* substitutional P on the C sublattice with added H, close to the interface of SiO2 on 4H-SiC(11-20), d = 2.1 Å into 4H-SiC from interface 1: HISS (remark: one site in one model; a metastable level in HSE06; includes a wider rearrangement of the stack; its depth differs with its charge; the same calculation in HSE06 missed its lab check) +2/+1 CTL referenced to the 4H-SiC VBM 1.44 eV